Computed values

Compound & Space group & Case & Functional & Remark & Theoretical energy band gap [eV] & observed \\
\hline
triclinic CdHg2SeO6(001) slab & P-1 & 13.9 Å film & r2SCAN+rVV10 & - & 1.72 & - \\
trigonal ordered Cd0.75Hg0.25Te(11-20) slab & P3m1 & 9.2 Å film & HISS & - & 2.36 & Cd0.75Hg0.25Te (alloy, F-43m): optical gap 1.15 eV (film, electrodeposited as x = 0.72, annealed at 300 C with Hg loss, optical absorption) \\
GaGe2Bi & - & (110)-oriented slab, about 8 Å thick, with Sb for the outermost Bi & HSEsol+SOC & - & 0.00 & - \\
wurtzite-derived Mg2SbN3 & Cmc21 & - & hybrid DFT (HSE06) & - & 2.76 & - \\
tetragonal ordered Sn0.5Ge0.25Si0.25 & I-42d & - & HISS & - & 0.95 & - \\
Zr2B & R3m & (11-20) surface, 4.8 Å film & hybrid DFT (HSE06) & - & 0.00 & - \\
orthorhombic BeHg4S2Se3 & Imm2 & - & r2SCAN50 & - & 2.65 & - \\
CaIn2Ir4Sn4 & - & (001) film, about 14 Å thick (on the ordered crystal's own axes), with Ge for the outermost Sn & HSE12 & - & 0.00 & - \\
Fr2SnI4 & - & (100)-oriented slab, about 12 Å thick (on the ordered crystal's own axes), with Br for the outermost I & HISS & - & 2.33 & - \\
In5AlP6 & Pm & - & MVS & - & 2.14 & - \\
cubic Rb2NbI6 & Fm-3m & - & DFT (LDA) & - & 0.00 & - \\
Al5P4Sb & I-4 & (100) surface, 4.4 Å film & SCAN+rVV10 & - & 0.28 & - \\
RuCoCu4Au3 & Imm2 & - & PBEsol+DMFT & - & 0.00 & - \\
monoclinic CoGe2(100) slab & C2/m & 14.4 Å film & SOGGA & - & 0.00 & bulk CoGe2 (phase not stated): band gap 0 eV (metallic, no gap) \\
PtPdZn4 & - & (100)-oriented slab, about 8 Å thick (on the ordered crystal's own axes), with Ag for the outermost Zn & DFT (r2SCAN) & - & 0.00 & - \\
SrHI & P4/nmm & sheet, 2 layers & rVV10 & - & 3.54 & - \\
trigonal Pt3GeBi5(10-10) slab & P31m & 17.1 Å film & hybrid DFT (HSE06) & - & 0.00 & - \\
ZrSn2SSe5 & Cm & sheet, 1 layer & HSE06+D3 & - & 1.18 & - \\
Mg4Co3RhSi2 & Amm2 & - & hybrid DFT (HSE06) & - & 0.00 & - \\
triclinic ordered Sn0.5Ge0.5Se0.25Te0.75 & P-1 & - & hybrid DFT (HSE06) & - & 0.41 & - \\
orthorhombic ordered Sn0.25Ge0.75Se0.75S0.25 & Amm2 & - & B3LYP & - & 1.09 & - \\
monoclinic CdHg2C3N6 & C2/m & - & hybrid DFT (HSE06) & doubtful: two programs disagree under PBEsol & 2.10 & - \\
orthorhombic HfSi2C3(100) slab & Imm2 & 8.0 Å film & HLE16 & - & 0.99 & - \\
L12-ordered AgCu3 & - & - & r2SCAN+rVV10 & - & 0.00 & - \\
monoclinic ordered Mg0.5Zn0.5SiO3(001) slab & C2/c & 7.4 Å film & HISS & - & 5.25 & - \\
monoclinic B8P2As2Bi3Sb & Pm & - & hybrid DFT (HSE06) & - & 0.77 & - \\
monoclinic CaTi2WO8(100) slab & C2/m & 7.0 Å film & optB86b-vdW & - & 2.84 & - \\
D019 Fe3Ga & - & - & hybrid DFT (HSE06) & - & 0.00 & - \\
HfTeH2 & R3m & (11-20) surface, 8.9 Å film & DFT (r2SCAN) & - & 1.12 & - \\
tetragonal TiV2N(100) slab & P4/nmm & 9.0 Å film & rev-vdW-DF2 & - & 0.00 & - \\
orthorhombic Ti3VC3(001) slab & Cmcm & 6.5 Å film & DFT (LDA) & - & 0.00 & - \\
Zr2PtGe & P21/m & (010) surface, 3.9 Å film & hybrid DFT (HSE06) & - & 0.00 & - \\